DFT results

wurtzite cadmium sulphide, Al in an interstitial position / the study of a defect in DD-RSH-CAM (with r2SCAN+rVV10's lattice and size correction) / deepest defect level from the nearest band edge (DD-RSH-CAM) 0.93 eV
As4CdGa4Se [R3m, rhombohedral], native Cd interstitial / the study of a defect in DD-RSH-CAM (with r2SCAN's lattice and size correction) / deepest defect level from the nearest band edge (DD-RSH-CAM) 0.16 eV
Ag2PbO2 [C2/c], interstitial H / a hydrogen-like model (on r2SCAN+rVV10's band mass) (remark: a hydrogen-like estimate) / deepest defect level from the nearest band edge (DD-RSH-CAM) 0.05 eV / Hi donor transition level below the CBM, calculated with DD-RSH-CAM 0.05 eV